[r2SCAN] ScPdAu6 (C2/m): mean Bader charge on scandium atoms = 1.74 e, mean Bader charge on palladium atoms = 0.05 e, mean Bader charge on gold atoms = -0.30 e
[r2SCAN] Sr4PdCu3 (Pmm2): mean Bader charge on strontium atoms = 1.24 e, mean Bader charge on palladium atoms = -1.55 e, mean Bader charge on copper atoms = -1.14 e
[r2SCAN+rVV10] C12H12Dy2N2O16 (P-1): mean Bader charge on nitrogen atoms = -1.30 e, mean Bader charge on hydrogen atoms = 0.28 e, mean Bader charge on dysprosium atoms = 2.34 e, mean Bader charge on carbon atoms = 1.25 e, mean Bader charge on oxygen atoms = -1.28 e
[r2SCAN] La2Au4Al3Ge (P-4m2): mean Bader charge on lanthanum atoms = 1.60 e, mean Bader charge on gold atoms = -2.00 e, mean Bader charge on aluminum atoms = 1.59 e, mean Bader charge on germanium atoms = 0.01 e
[r2SCAN] V4ZnGeN2 (P-6m2): mean Bader charge on vanadium atoms = 1.23 e, mean Bader charge on zinc atoms = -0.59 e, mean Bader charge on germanium atoms = -0.81 e, mean Bader charge on nitrogen atoms = -1.76 e
[r2SCAN] Sr3Cu4Ge4 (Immm): mean Bader charge on strontium atoms = 1.38 e, mean Bader charge on copper atoms = -0.29 e, mean Bader charge on germanium atoms = -0.74 e
[r2SCAN] Ca3Zr2NbN6 (C2/m): mean Bader charge on calcium atoms = 1.40 e, mean Bader charge on zirconium atoms = 2.25 e, mean Bader charge on niobium atoms = 2.29 e, mean Bader charge on nitrogen atoms = -1.83 e
[r2SCAN+rVV10] PbIn2Br4 (C2/m): mean Bader charge on lead atoms = 1.19 e, mean Bader charge on indium atoms = 0.72 e, mean Bader charge on bromine atoms = -0.66 e